{"compound": "pristine (101) facet of anatase TiO2", "system": "intact adsorbed N2O, areal coverage of 0.86 per square nanometer", "method": "r²SCAN on r²SCAN+rVV10 geometries", "E_vac(with adsorbate) − E_vac(without adsorbate) [eV]": -0.26}
{"compound": "monoclinic zirconia", "system": "Ge_Zr-Si_Zr associate, charge 0, C1 symmetry, local vibrational mode: the highest of 2, mainly a stretch of O-Si", "method": "r2SCAN", "remark": "its lab check passed, but had no case like this", "mode frequency (harmonic) [cm-1]": 939, "ω_harm (defect ²⁸Si → ³⁰Si) [cm-1]": 933, "harmonic wavenumber after ¹⁶O → ¹⁸O isotopic substitution of one oxygen atom 1.64 Å from the defect's silicon [cm-1]": 903}
{"compound": "clean hexagonal La2O3(0001)", "system": "Ru atom (bonded to 4 O, and to O of the surface) of intact adsorbed RuO4, areal coverage of 0.83 per square nanometer", "method": "HSE06 ΔSCF on r²SCAN+rVV10 geometries", "remark": "its lab check passed, but had no case like this; its calibration, in a metal, may not carry over; a little less sure, as it converged slowly; functionals disagree widely; less sure for a transition metal in a compound", "Ru 3d5/2 binding energy (referenced to the vacuum level of the adsorbate-free surface, calibrated to one measured line) [eV]": 292.21}
{"compound": "cyclo[C(CHCH3)CHCHCHCH] adsorbed on Ru/Si-terminated CsCl-type RuSi(110) precovered with 12.3 Si per nm²", "system": "periodic surface cell of 0.97 square nanometres", "method": "RPBE//rev-vdW-DF2", "remark": "the same calculation in rev-vdW-DF2 missed its lab check on clean surfaces; the clean surface was searched harder than the layer", "coverage-induced change in adsorption energy from the clean surface (positive if weaker) [eV]": 0.00}